With PBEsol, we obtain for Si: the Si(001) surface with 3 Cl, 1 P and 1 Si added, structure e0b22a an E − E$_{initial}$ of -0.38 eV.